DFT results

[r²SCAN+D3(BJ)] Hf2Se3 (010) in P2_1/m, film 7.3 angstroms in thickness: work function φ = 4.55 eV
[GGA-PBEsol] SnO, substitutional nitrogen on the oxygen site in a sheet, doped with 12.5% nitrogen: work function φ = 4.96 eV
[HSE] MgNi2Al (110) in Fm-3m, film 4.1 angstroms in thickness: work function φ = 3.81 eV
[N12] Sr3PtGa3Ge2 (10-10) in P-62m, film 18.6 angstroms in thickness: work function φ = 2.38 eV
[HSE] LaAu in Pnma, (001) surface, 8.9 Å film: work function φ = 2.73 eV
[r²SCAN+SOC] ZrRuRhGa in F-43m, (110) surface, 6.6 Å film: work function φ = 4.20 eV
[GGA-PBEsol] TiMnO4 (100) in I-4m2, film 5.6 angstroms in thickness: work function φ = 5.69 eV
[GGA-PBEsol] ZrTi2Nb6 in C2/m, (110) surface, 8.3 Å film: work function φ = 3.90 eV
[GGA-PBEsol] Sr2CaMg3 (110) in P4/mmm, film 11.5 angstroms in thickness: work function φ = 2.93 eV
[GGA-PBEsol] BaNi2Ga2 (100) in I4/mmm, film 4.2 angstroms in thickness: work function φ = 2.75 eV
[HISS] La2Y2Ge2O (100) in I4/mmm, film 9.1 angstroms in thickness: work function φ = 3.10 eV
[r²SCAN] Ta2MoO6 (001) in P4_2/mnm, film 12.8 angstroms in thickness: work function φ = 3.75 eV
[GGA-PBEsol] RuRh3 (110) in P4/mmm, film 3.8 angstroms in thickness: work function φ = 5.25 eV
[HISS] Ir2CoPt (11-20) in R3m, film 5.4 angstroms in thickness (remark: doubtful): work function φ = 4.87 eV
[HSE] Y5Cu4Al in P4/mmm, (101) surface, 10.1 Å film: work function φ = 3.43 eV
[optB88-vdW] Ca6PdBi2 (10-10) in P-62m, film 14.5 angstroms in thickness: work function φ = 3.06 eV